Simulation summary

Q: What does PET-OMat-S (machine-learned potential) give for Li4CuBr5 (R3m)?
A: The bulk modulus is 23 GPa.

Q: What does DFT-PBEsol give for ordered Mg0.75Zn0.25O (Cmmm, #65) ((001)-plane biaxial strain: -2%)?
A: The calculated band gap is 3.5 eV.